Computed values

We ran r2SCAN ΔSCF on r2SCAN+rVV10 geometries on a surface O atom (bonded to H and Si, and to Al of the adsorbate; 3.3 Å below the adsorbate-free surface's top heavy atom) beside intact adsorbed AlMe2(OiPr) on α-cristobalite SiO2(101) surface with 2.4 OSi(CH3)3 and 2.4 OH groups per nm² (coverage 0.61 per nm²) (remark: its lab check passed, but had no case like this; one of several forms of this termination) and found that its oxygen 1s ionisation energy referred to the adsorbate-free surface's vacuum level after calibration against a single measured line is 538.87 eV, its oxygen 1s core-electron binding energy shift (ΔCEBE) from the same level in the substrate is 1.61 eV, its initial-state contribution to the substrate-referenced oxygen 1s binding-energy shift is 1.44 eV and its final-state contribution to the O 1s core-level shift relative to the substrate peak is 0.17 eV.